DFT results

compound & symmetry & case & theory & remark & result & measured \\
\hline
MoTaW$_{4}$ & Cmmm & - & DFT (PBEsol) & - & softest optical mode frequency at q = 0 (negative if unstable) 148.5 cm^-1 & - \\
CrIrRu$_{5}$Ti & Amm2 & - & DFT (PBEsol) & - & softest optical mode frequency at q = 0 (negative if unstable) 110.5 cm^-1 & - \\
Co$_{4}$NiPt & P6/mmm & at 9 GPa & DFT (PBEsol) & - & softest optical mode frequency at q = 0 (negative if unstable) 51.02 cm^-1 & - \\
BaLa$_{2}$O$_{6}$Sn & R3 & -1.5% strain applied along the [0001] axis & DFT (PBEsol) & - & softest optical mode frequency at q = 0 (negative if unstable) 86.17 cm^-1; mean clamped-ion dielectric constant 4.439; direction-averaged n(0) 2.107; double refraction (n$_{e}$ − n$_{o}$) -0.079 & - \\
Na2Ga2OSe3 & C2 & - & HISS & - & softest optical mode frequency at q = 0 (negative if unstable) 65.86 cm^-1 & - \\
Sr2CaIn3Bi6 & C2/m & +1.5% shear strain between [001] and [010] & r2SCAN meta-GGA & - & softest optical mode frequency at q = 0 (negative if unstable) 15.05 cm^-1 & - \\
Al$_{2}$Ga$_{2}$P$_{3}$Sb & R3m & sheared by +2.25% between the [0001] and [1-100] axes & MACE-MPA-0 (machine-learned potential) & - & softest optical mode frequency at q = 0 (negative if unstable) 50.31 cm^-1 & - \\
As$_{2}$BiCd$_{2}$SbSn$_{2}$ & C2 & +2.4% strain applied along the [100] axis & r2SCAN meta-GGA & - & softest optical mode frequency at q = 0 (negative if unstable) 34.98 cm^-1 & - \\
In3N2As & P3m1 & - & r2SCAN meta-GGA & - & softest optical mode frequency at q = 0 (negative if unstable) 43.68 cm^-1 & - \\
AgBr$_{8}$CuGa$_{2}$ & C2 & at 6 GPa & DFT (PBEsol) & - & softest optical mode frequency at q = 0 (negative if unstable) 31.43 cm^-1; mean clamped-ion dielectric constant 4.989; direction-averaged n(0) 2.234 & - \\
Ba4AsSe2Cl & P2/m & - & DFT (PBEsol) & - & softest optical mode frequency at q = 0 (negative if unstable) 48.87 cm^-1 & - \\
BeCdS$_{4}$Zn$_{2}$ & P3m1 & - & DFT (PBEsol) & - & softest optical mode frequency at q = 0 (negative if unstable) 43.19 cm^-1; mean clamped-ion dielectric constant 5.966; direction-averaged n(0) 2.442 & - \\
Mo$_{2}$NbRu & Imm2 & - & DFT (PBEsol) & - & softest optical mode frequency at q = 0 (negative if unstable) 90.04 cm^-1; electron-phonon coupling constant λ 1.087; electron mean free path at room temperature 2.882 nm & - \\
Br$_{2}$ClK$_{3}$ & P-3m1 & at 0.5 GPa & r2SCAN meta-GGA & - & softest optical mode frequency at q = 0 (negative if unstable) 62.29 cm^-1; mean clamped-ion dielectric constant 2.416; direction-averaged n(0) 1.554; double refraction (n$_{e}$ − n$_{o}$) -0.002 & - \\
Al$_{2}$SSe$_{2}$ & C2/m & - & PET-MAD-S 1.6 (machine-learned potential) & - & softest optical mode frequency at q = 0 (negative if unstable) -29.08 cm^-1 & - \\
FeTi$_{5}$ & P4/mmm & - & r2SCAN meta-GGA & - & softest optical mode frequency at q = 0 (negative if unstable) 98.67 cm^-1 & - \\
O$_{2}$RbSc & P6$_{3}$/mmc & - & BEEF-vdW & - & softest optical mode frequency at q = 0 (negative if unstable) 65.62 cm^-1 & - \\
Mn$_{3}$Nb$_{2}$V & P4/mmm & +3% equibiaxial strain in (110) & HSE06 hybrid DFT & - & softest optical mode frequency at q = 0 (negative if unstable) 103.5 cm^-1 & - \\
PtSiTi & F-43m & +1% equibiaxial strain in (001) & DFT (PBEsol) & - & softest optical mode frequency at q = 0 (negative if unstable) 253.1 cm^-1; lattice thermal conductivity at room temperature, averaged over x, y and z 29.32 W/m-K; phonon thermal conductivity perpendicular to the c-axis at room temperature 28.95 W/m-K; c-axis lattice thermal conductivity at room temperature 30.07 W/m-K; isotropic average of the lattice thermal conductivity tensor at room temperature in the absence of isotopic disorder 30.66 W/m-K & - \\
stibnite S$_{3}$Sb$_{2}$ & Pnma & +2% strain applied along the [001] axis & DFT-LDA & - & softest optical mode frequency at q = 0 (negative if unstable) 28.04 cm^-1 & - \\
Al$_{2}$B$_{2}$GaN$_{5}$ & R3m & - & r2SCAN meta-GGA & - & softest optical mode frequency at q = 0 (negative if unstable) 116.9 cm^-1 & - \\
AlCsS$_{2}$ & C2/c & under uniaxial strain of +2.4% in the [010] direction, other dimensions fixed & DFT (PBEsol) & - & softest optical mode frequency at q = 0 (negative if unstable) 34.59 cm^-1; mean clamped-ion dielectric constant 3.549; direction-averaged n(0) 1.884 & - \\
CsO$_{3}$ & P2$_{1}$ & - & DFT (PBEsol) & doubtful: it relaxed to a cell whose proportions differ from the given one's by over 8% & softest optical mode frequency at q = 0 (negative if unstable) 44.04 cm^-1 & - \\
Pd4InGaAl4 & C2/m & at 6 GPa & MACE-MPA-0 (machine-learned potential) & - & softest optical mode frequency at q = 0 (negative if unstable) 45.77 cm^-1 & - \\
CaO$_{6}$TeTi & P312 & - & SevenNet-0 (machine-learned potential) & - & softest optical mode frequency at q = 0 (negative if unstable) 96.94 cm^-1 & - \\
1T-Se$_{2}$V & - & +1.6% equibiaxial strain in (0001), other strain components zero & rVV10 & - & softest optical mode frequency at q = 0 (negative if unstable) 128.6 cm^-1 & - \\
Al$_{3}$AsP$_{2}$ & P3m1 & - & PET-OMat-S (machine-learned potential) & - & softest optical mode frequency at q = 0 (negative if unstable) 74.93 cm^-1 & - \\
PdPtAuCu2 & Cm & at 5 GPa & PET-OMat-S (machine-learned potential) & - & softest optical mode frequency at q = 0 (negative if unstable) 96.61 cm^-1 & - \\
CuAu-ordered CuInS$_{2}$ & - & +3% equibiaxial strain in (100), other strain components zero & DFT (PBEsol) & - & softest optical mode frequency at q = 0 (negative if unstable) 69.16 cm^-1 & - \\
GaLa$_{3}$Tl$_{2}$ & P-3m1 & - & HSE06 hybrid DFT & - & softest optical mode frequency at q = 0 (negative if unstable) 50.35 cm^-1 & - \\
MoSnW & I4/mmm & +1% equibiaxial strain in (001) & DFT (PBEsol) & - & softest optical mode frequency at q = 0 (negative if unstable) 61.49 cm^-1 & - \\
O$_{2}$Si & C222$_{1}$ & +3% strain applied along the [001] axis & r2SCAN+D3(BJ) & - & softest optical mode frequency at q = 0 (negative if unstable) 45.76 cm^-1; mean clamped-ion dielectric constant 2.158; direction-averaged n(0) 1.469 & unstrained O2Si (amorphous): electronic permittivity 2.25; unstrained O2Si (quartz, P3121): refractive index 1.55 (visible range) \\